β-Ga2O3:Ta (C2/m) with [Ta] = 1.6×10²¹ cm⁻³ (4.17% of the Ga sites), periodic neutral impurity centers of C1h symmetry, 6 O in the first coordination shell, pristine r2SCAN lattice vectors, non-SOC calculation; LAK on r2SCAN geometries (remark: the same calculation in HSE06 missed its lab check); calculated energy gap change due to doping, between the band edges of host character 0.056 eV
heavily Ti-doped 4H-SiC (P6_3mc) with 2.78% substitution on the Si sublattice (1.3×10²¹ cm⁻³), periodic supercell, dopant charge state q = 0, k site next to 4 C, undoped r2SCAN cell parameters, site point group 3m, SOC not included; r²SCAN (remark: the same calculation in HSE06 missed its lab check; another form is close in energy, and other methods may prefer it; other states lie between the host-like edges); calculated energy gap change due to doping, between the band edges of host character -0.035 eV
GaN:Hf (P6_3mc, N_Hf = 6.1×10²⁰ cm⁻³, substitutional on 1.39% of the Ga sublattice), neutral dopants arranged periodically, fixed undoped r2SCAN cell, without spin-orbit interaction; TASK on r2SCAN geometries (remark: the same calculation in HSE06 missed its lab check); calculated energy gap change due to doping, between the band edges of host character 0.026 eV
HfS2:Re (space group P-3m1) with Re substituting 11.1% of Hf, [Re_Hf] = 1.7×10²¹ cm⁻³, non-SOC calculation, bulk layered phase, ordered array of charge-neutral dopants, undoped lattice constants from r2SCAN+rVV10; TASK on r2SCAN+rVV10 geometries (remark: not checked against measurements; other states lie between the host-like edges); calculated energy gap change due to doping, between the band edges of host character -0.017 eV
Ge-doped cubic BN (F-43m) with 3.12% of the B sites substituted (2.7×10²¹ cm⁻³), neutral dopants arranged periodically, fixed undoped r2SCAN cell, without spin-orbit interaction; r²SCAN (remark: the same calculation in HSE06 missed its lab check); calculated energy gap change due to doping, between the band edges of host character -0.155 eV
Fd-3m diamond doped to a level of 5.5×10²¹/cm³ by replacing 3.12% of its C with Sb, neutral dopants arranged periodically, fixed undoped r2SCAN cell, without spin-orbit interaction; LAK on r2SCAN geometries (remark: the same calculation in HSE06 missed its lab check); calculated energy gap change due to doping, between the band edges of host character -0.610 eV